DFT results

| formula | system | method | remark | segregation energy from an interstitial site in bulk Cu (negative if bound) (most stable site) [eV] |
|---|---|---|---|---|
| N at the Σ13 (431)[-111] symmetric tilt grain boundary in fcc Cu | one solute atom per 0.98 nm² | RPBE | the same calculation in r2SCAN missed its lab check | -0.55 |